First-principles data

* orthorhombic-I HfO2 (space group Pbca): PBE (remark: doubtful: it includes the strain energy of another functional's geometry) energy relative to the Pca21 structure -18.01 meV/atom